Formula; Space group; System; Functional; Result
CaGa₂WTe₆; P-1; -; r2SCAN meta-GGA; energy of formation -0.56 eV/atom
Sr7Tc8O24; P-4m2; -; r2SCAN meta-GGA; volume 12.5 Å³/atom
MnGaAlS₄; P3m1; -; r²SCAN+rVV10; volume 20.5 Å³/atom
Ba₄CuInBi₄; P2₁/c; -; r2SCAN meta-GGA; net moment 0.00 μB/atom
CaPtW₃O₁₂; R-3; -; r2SCAN meta-GGA; volume 18.7 Å³/atom
Mg₂NbN₃; P4₂/mmc; -; r2SCAN meta-GGA; energy of formation -0.77 eV/atom
Ba₄As₂Te; I-42d; light: 638, lifetime: 1, gap: HSE06, bands: semilocal; AMSET (on r²SCAN's bands); "mobility of electrons in the cell 21.7 cm²/(V s); mobility of holes in the cell 22.8 cm²/(V s)"
Li₂GeIrO₆; Pnn2; -; HSE06 hybrid DFT; energy of formation -1.36 eV/atom
CsAgMoS4; P4/n; -; r²SCAN+rVV10; bulk modulus 20 GPa
GaSiSb; Pm; -; r²SCAN+rVV10; volume 25.6 Å³/atom
Rb₃Y₂(AsO₄)₃; C2; spin-restricted; r2SCAN meta-GGA; "density 4.52 g/cm³; cohesive energy 4.97 eV/atom"
ErMn₃B₂; P6/mmm; -; r2SCAN meta-GGA; energy of formation -0.35 eV/atom
OsCu₂Zn₃; Cmmm; -; r2SCAN meta-GGA; volume 12.8 Å³/atom
YCo3Ag3; I4/mmm; -; r2SCAN meta-GGA; energy of formation 0.03 eV/atom
Cu₂Ni₃S₄; R-3m; -; r²SCAN+rVV10; volume 15.7 Å³/atom
La₂FeVO₆; P2₁/c; -; r²SCAN+U; calculated least direct gap 1.00 eV
NiPd₃Cu₂; P-3m1; -; DFT (PBEsol); volume 13.0 Å³/atom
Sr₂GaRuO₆; I4/m; -; r2SCAN meta-GGA; "largest atomic moment 1.53 μB; magnetisation 0.00 T; lead of parallel spins over the best other order -50 meV per magnetic atom"
Al₂ZrO₅; Pbam; -; r2SCAN meta-GGA; energy of formation -3.41 eV/atom
Cd₂Zn₅FeSnS₉; Cm; -; HSE06 hybrid DFT; calculated band gap 1.83 eV
Fr₄SnTe₄; P-43m; -; r²SCAN+rVV10; energy of formation -0.96 eV/atom
Sr₂Ag₂O₃; Pmmn; -; r2SCAN meta-GGA; net moment 0.00 μB/atom
Y3TiO6; Ia-3; -; r²SCAN+U; calculated least direct gap 1.97 eV
GaAl₃O₆; P-1; -; r2SCAN meta-GGA; "density 4.66 g/cm³; energy above competing phases 13 meV/atom; cohesive energy 6.06 eV/atom"